First-principles data

Crystal	Symmetry	System	Theory	Remark	Substitutional energy [eV]
Cs2WSBr5	I4mm	N substituting for S, 1 in 4	DFT-r2SCAN	-	0.49
IrRhCo2	I-4m2	Fe substituting for Rh, 1 in 9	DFT-PBEsol	doubtful	-0.10